Calculated properties

Cs3Pm2TbSe6 (space group C2/m) by r2SCAN+rVV10 → electron density of states mass 1.2 m_e, effective density of conduction states at 300 K 3.3e+19 per cm³, distance to the next conduction band 0.48 eV, hole mass 0.80 m_e, hole density of states mass 1.5 m_e, effective density of valence states at 300 K 4.5e+19 per cm³
Zn2HgTl3F9 (space group P-3m1, No. 164) by DFT-r2SCAN → electron density of states mass 4.6 m_e, effective density of conduction states at 300 K 2.5e+20 per cm³, distance to the next conduction band 1.32 eV, hole mass 1.8 m_e, hole density of states mass 11 m_e, effective density of valence states at 300 K 8.8e+20 per cm³
SrNF (space group C2/m, No. 12) by DFT-r2SCAN → electron density of states mass 2.5 m_e, effective density of conduction states at 300 K 9.9e+19 per cm³, distance to the next conduction band of its spin 0.10 eV, hole mass 1.8 m_e, hole density of states mass 3.1 m_e, effective density of valence states at 300 K 1.4e+20 per cm³
NiTlP3O9 (space group R3, No. 146) by r2SCAN+U → electron density of states mass 10 m_e, effective density of conduction states at 300 K 8.4e+20 per cm³, distance to the next conduction band of its spin 0.00 eV, distance to the conduction bottom of the other spin 0.75 eV, hole mass 6.7 m_e, hole density of states mass 11 m_e
PuCl2F2 (space group Cmmm, No. 65) by r2SCAN+rVV10 → electron density of states mass 18 m_e, effective density of conduction states at 300 K 1.9e+21 per cm³, distance to the next conduction band of its spin 0.00 eV, distance to the conduction bottom of the other spin 1.16 eV, hole mass 14 m_e, hole density of states mass 8.2 m_e
SmLiO2 (space group P2_1/c, No. 14) by DFT-r2SCAN → electron density of states mass 2.4 m_e, effective density of conduction states at 300 K 9.6e+19 per cm³, distance to the next conduction band 0.26 eV, hole mass 1.6 m_e, hole density of states mass 2.2 m_e, effective density of valence states at 300 K 8.5e+19 per cm³
C10H16N4O7Zn (space group P-1) by r2SCAN+rVV10 → electron density of states mass 4.2 m_e, effective density of conduction states at 300 K 2.2e+20 per cm³, distance to the next conduction band 0.02 eV, hole density of states mass 20 m_e, effective density of valence states at 300 K 2.3e+21 per cm³, distance to the next valence band 0.04 eV
Ta2BaF12 (space group P1, No. 1) by DFT-r2SCAN → electron density of states mass 22 m_e, effective density of conduction states at 300 K 2.7e+21 per cm³, distance to the next conduction band 0.06 eV, hole mass 30 m_e, hole density of states mass 21 m_e, effective density of valence states at 300 K 2.4e+21 per cm³